Calculated properties

DFT (r2SCAN) predicts that orthorhombic Ba3ScN3 in Pnma has a D_calc of 5.44 g/cm3 and an E_coh of 4.44 eV per atom. DFT (r2SCAN) predicts that the (001) surface of monoclinic CsGaSBr2 in C2/m has a γ_surf of 0.07 J m⁻². r2SCAN with the coupling to phonons predicts that hexagonal AlB2 in P6/mmm has an electronic specific heat coefficient γ calculated with r2SCAN of 1.22 mJ/(mol K²). DFT-PBEsol gives rhombohedral Y4NiRh2Pd in R-3m a D_calc of 7.73 g/cm3, an energy above the lowest-energy combination of other phases of 26 meV atom⁻¹ and an electronic density of states at the Fermi level N(E_F) of 0.56 per eV per atom. DFT (r2SCAN) predicts that orthorhombic KMnCrO4F in Pna2_1 has a largest atomic magnetic moment of 3.84 μB, a magnetization of 0.00 T and an energy of the lowest non-ferromagnetic order relative to the ferromagnetic state of -68 meV per magnetic atom. DFT (r2SCAN) gives the (10-10) surface of rhombohedral Zr7NbMo in R3 a γ_surf of 1.77 J m⁻². r2SCAN+rVV10 gives monoclinic AlHf3S6 in C2/m an intermediate principal plasma energy normalized to the largest of 0.87, an α_sol (flat surface) of 60 %, a T_vis (daylight, 10 nm thick film) of 78 %, a −Re(ε)/Im(ε) at a wavelength of 633 nm of 0.00, an optical reflectivity at a wavelength of 633 nm of 27 % and a ΔR between polarizations at 633 nm of 29 points. DFT (r2SCAN) predicts that rhombohedral TiMo2C2 in R-3m has a volume per atom of 11.5 Å³/atom. DFT-PBEsol predicts that hexagonal YGaAl in P6_3/mmc has an incompressibility of 79 GPa. DFT (r2SCAN) predicts that trigonal Ni2Be3Ge in P-3m1 has a shear modulus μ of 56 GPa and a Young's modulus of elasticity of 152 GPa. r2SCAN, from the optical spectrum gives rhombohedral U2Fe3Co in R-3m a plasma frequency of the Drude term of 3.27 eV. DFT-PBEsol gives rhombohedral Zr2CTe in R-3m a magnetic moment of 0.00 Bohr magnetons per atom. r2SCAN with independent particles and G0W0's gap gives rock-salt MgSe an Abbe coefficient of 22.6, a variation of the optical absorption onset with polarisation of 0.00 eV, an ion-clamped dielectric constant within the independent-particle approximation (IPA) of 5.42, a theoretical maximum solar cell efficiency for a film 500 nm thick of 0.0 % and a linear absorption coefficient at a wavelength of 589 nm of 0.00 per μm. As measured, it has an electronic permittivity of 5.95 (rock-salt). r2SCAN+U predicts that cubic Mn4B6O13 in I-43m has a calculated energy band gap of 3.61 eV. DFT (r2SCAN) gives the (010) surface of Sr2Ca3Si5 in Cmcm a γ_surf of 0.49 J m⁻². r2SCAN+rVV10 gives monoclinic Mg2AuAlO4 in P2/m a magnetic moment of 0.00 Bohr magnetons per atom.